DFT results

We ran r2SCAN with HSE06 band edges on substitutional Mg on the Al site (Mg$_{Al}$) in hexagonal barium aluminate (P6$_3$) (Wyckoff position 2b at (1/3, 2/3, 0.8)) and found that its acceptor ionization energy (−/0) is 1.59 eV and its acceptor level (−/0) below E$_c$ is 4.21 eV.
We ran r2SCAN with HSE06 band edges on H in an interstitial position (H$_{i}$) in anorthite (CAS2) (P$\bar{1}$) and found that its transition level (−/+) above E$_v$ is 4.60 eV and its transition level (−/+) below E$_c$ is 2.12 eV.
We ran HSE06 hybrid DFT on a native Ti interstitial (Ti$_{i}$) in ordered Zr$_{0.75}$Ti$_{0.25}$O$_2$ (I$\bar{4}$2m) (remark: further charges may be stable) and found that its transition level (4+/5+) above E$_v$ is 0.84 eV, its transition level (4+/5+) below E$_c$ is 4.29 eV, its transition level (3+/4+) above E$_v$ is 3.21 eV, its transition level (3+/4+) below E$_c$ is 1.92 eV, its triple donor level (2+/3+) above E$_v$ is 3.50 eV and its triple donor level (2+/3+) below E$_c$ is 1.63 eV.
When interstitial Au in Y3Au3Bi4 (I-43d) is calculated with r2SCAN+rVV10 with HSE06 band edges, the donor level (0/+) above E$_v$ is 0.74 eV and the donor ionization energy (0/+) is 0.00 eV.
When substitutional Sb on the Sn site (Sb$_{Sn}$) in wurtz-kesterite SnZnLi$_2$Se$_4$ is calculated with HSE06 hybrid DFT, the donor level (0/+) above E$_v$ is 1.49 eV, the donor ionization energy (0/+) is 1.08 eV, the acceptor ionization energy (−/0) is 1.98 eV and the acceptor level (−/0) below E$_c$ is 0.59 eV.
When H in an interstitial position (H$_{i}$) in Ga$_2$MgGeN$_4$ (I$\bar{4}$2m) is calculated with r2SCAN with HSE06 band edges, the transition level (−/+) above E$_v$ is 2.96 eV and the transition level (−/+) below E$_c$ is 0.47 eV.
When a Si–Ti defect pair (Si$_{Al}$–Ti$_{Al}$) in wurtzite aluminum nitride is calculated with r2SCAN meta-GGA (remark: at or just beyond a band edge in HSE06), the double acceptor level (2−/−) above E$_v$ is 5.11 eV.
We ran HSE06 hybrid DFT on substitutional Al on the Be site (Al$_{Be}$) in ordered BeTe$_{0.75}$Se$_{0.25}$ (P$\bar{4}$m2) (on the 2g position, fractional coordinates 0, 0.5, 0.61) (remark: further charges may be stable) and found that its donor level (0/+) above E$_v$ is 2.28 eV, its donor ionization energy (0/+) is 0.35 eV, its acceptor ionization energy (−/0) is 2.48 eV and its acceptor level (−/0) below E$_c$ is 0.15 eV.